Q: What does HSE06 + SOC give for Sr2GaGeN [#11]?
A: The Seebeck coefficient S (undoped, DOS scattering, 300 K) is 755 μV/K, the Seebeck coefficient S (undoped, DOS scattering, 600 K) is 391 μV/K and the Seebeck coefficient S (undoped, DOS scattering, 900 K) is 277 μV/K.

Q: What does HSE06 + SOC give for θ-TaN [P-6m2]?
A: The Seebeck coefficient S (undoped, DOS scattering, 300 K) is 32 μV/K, the Seebeck coefficient S (undoped, DOS scattering, 600 K) is 23 μV/K and the Seebeck coefficient S (undoped, DOS scattering, 900 K) is 22 μV/K.